formula; symmetry; method; total magnetic moment per atom [μB per atom]
SiNCl; Pca21; r²SCAN; 0.00
molybdenum phosphide; Pnma; r²SCAN; 0.00
Be3ZnTe4; I-42m; r²SCAN; 0.00
CdClF; R-3m; r2SCAN+rVV10; 0.00